First-principles data

DFT (PBEsol) predicts that Mg substituting for Mn in TiMn2 (Fd-3m) (1 in 16) has a density of states within about 0.4 eV of the Fermi level of 1.201 states/eV per atom, a spin polarisation near the Fermi level of 7.71 %, a net spin moment of the cell of 3.418 μB and a largest spin moment on one atom of 0.360 μB. SCAN+rVV10 predicts that hexagonal Pt₃Ru₃MoTa (P6̄m2) has a density of states within about 0.4 eV of the Fermi level of 0.552 states/eV per atom. r2SCAN meta-GGA gives Hf substituting for Ta (next to 4 Ga, 8 Ta and 3 Zr) in ZrTa3Ga2 (Fmm2) (1 in 18) a density of states within about 0.4 eV of the Fermi level of 0.445 states/eV per atom. HSE12s gives sulfur incorporated on the oxygen sublattice (S(O)) (next to 2 Ta) in tetragonal TaFeBa₂O₆ (P4/mmm) (1 in 24) (remark: not the ground state) a density of states within about 0.4 eV of the Fermi level of 0.000 states/eV per atom and a largest spin moment on one atom of 4.246 μB.